{"formula": "Cr5Mo3", "sg": "No. 123", "xc": "r2SCAN", "average DOS within approximately ±0.2 eV of the Fermi level [states/eV per atom]": 0.618}
{"formula": "Ti2TaSiC4", "sg": "No. 156", "case": "-4.5% isotropic strain within the (10-10) plane", "xc": "HISS", "average DOS within approximately ±0.2 eV of the Fermi level [states/eV per atom]": 0.171, "strain energy per atom [meV/atom]": 58.26, "average in-plane normal stress (+ tensile, − compressive) [GPa]": -16.81}
{"formula": "Zn6NbMn", "sg": "No. 123", "xc": "WC", "average DOS within approximately ±0.2 eV of the Fermi level [states/eV per atom]": 0.406, "near-E_F spin polarization [%]": -25.31, "largest local spin magnetic moment μ_spin [μB]": 2.741}
{"formula": "Mn2RuGaN", "sg": "P4/mmm", "xc": "PBEsol", "average DOS within approximately ±0.2 eV of the Fermi level [states/eV per atom]": 0.694, "near-E_F spin polarization [%]": -21.31, "largest local spin magnetic moment μ_spin [μB]": 1.359}